DFT results

## NbTe<sub>2</sub>Br<sub>2</sub> in P-1, No. 2, +3% (001) biaxial strain
r2SCAN+D3(BJ) results
energy relative to the unstrained cell: 14.83 meV/atom
mean in-plane stress, positive in tension: 2.548 GPa

## wurtzite beryllium oxide in P6<sub>3</sub>mc, No. 186, +1.5% (11-20) biaxial strain
PBEsol on HSE06 bands with spin–orbit coupling results
electron mobility at 300 K (mean over directions): 458.9 cm²/(V s)
electron mobility at 300 K (in the strained plane, on average): 471.4 cm²/(V s)
electron mobility at 300 K (normal to the strained plane): 433.9 cm²/(V s)

## Nb4Ir in I4/m
PET-OMat-S (machine-learned potential) results
shear modulus (Hill average): 63.85 GPa
Young's modulus (Hill average): 173.3 GPa
elastic constant C11: 294.6 GPa
elastic constant C12: 151.7 GPa
elastic constant C13: 161.7 GPa
elastic constant C33: 278.4 GPa

## Ba<sub>3</sub>As<sub>2</sub>P<sub>4</sub>N<sub>8</sub>O<sub>6</sub> in P-1, No. 2, +2.4% [001] uniaxial strain, lateral dimensions fixed
DFT-PBEsol results
energy relative to the unstrained cell: 4.526 meV/atom
uniaxial stress, positive in tension: 4.348 GPa